{"compound": "2H-NbSe2", "system": "point defect Al_Nb, sublattice concentration 1/8", "method": "r²SCAN", "remark": "doubtful: the cells may differ in a second way, such as a distortion that only some of them made, so their differences needn't come from the stated change", "density of states within about 0.4 eV of the Fermi level [states/eV per atom]": 0.567}
{"compound": "trigonal Ga8Mo15TaC8", "space_group": "P3m1", "method": "optB88-vdW", "density of states within about 0.4 eV of the Fermi level [states/eV per atom]": 0.587}
{"compound": "hexagonal Rh3W", "space_group": "P6_3/mmc", "system": "point defect Ag_W, sublattice concentration 1/6", "method": "HSE", "density of states within about 0.4 eV of the Fermi level [states/eV per atom]": 0.591}
{"compound": "tetragonal PdCu2SiTe4", "space_group": "I-42m", "method": "TM", "density of states within about 0.4 eV of the Fermi level [states/eV per atom]": 0.540}
{"compound": "trigonal InAu2La3Mg3", "space_group": "P31m", "system": "point defect Al_Mg, sublattice concentration 1/9", "method": "HSE", "density of states within about 0.4 eV of the Fermi level [states/eV per atom]": 0.581}
{"compound": "hexagonal Sn2Pt2Mg3", "space_group": "P6_3/mmc", "method": "HSEsol", "density of states within about 0.4 eV of the Fermi level [states/eV per atom]": 0.265}
{"compound": "hexagonal Rh3Ir3Mo2", "space_group": "P-6m2", "system": "point defect Cu_Ir, sublattice concentration 1/9", "method": "HSE", "density of states within about 0.4 eV of the Fermi level [states/eV per atom]": 0.572}
{"compound": "trigonal CrMoC2", "space_group": "P-3m1", "system": "point defect Ni_Cr (site 1 of 2), sublattice concentration 1/8", "method": "DFT-LDA", "density of states within about 0.4 eV of the Fermi level [states/eV per atom]": 0.537}
{"compound": "hexagonal Cu3Au", "space_group": "P6_3/mmc", "system": "point defect Li_Cu, sublattice concentration 1/18", "method": "DFT-LDA", "density of states within about 0.4 eV of the Fermi level [states/eV per atom]": 0.290}
{"compound": "orthorhombic SnSi3CGe3", "space_group": "Pmm2", "method": "SOGGA", "density of states within about 0.4 eV of the Fermi level [states/eV per atom]": 0.156}
{"compound": "orthorhombic Cu8Co", "space_group": "Immm", "method": "HSE", "density of states within about 0.4 eV of the Fermi level [states/eV per atom]": 0.247, "spin polarisation near the Fermi level [%]": -5.82, "largest spin moment on one atom [μB]": 2.004}
{"compound": "orthorhombic CoMo5Fe", "space_group": "Amm2", "method": "GGA-PBEsol", "density of states within about 0.4 eV of the Fermi level [states/eV per atom]": 1.102, "spin polarisation near the Fermi level [%]": -1.85, "largest spin moment on one atom [μB]": 2.141}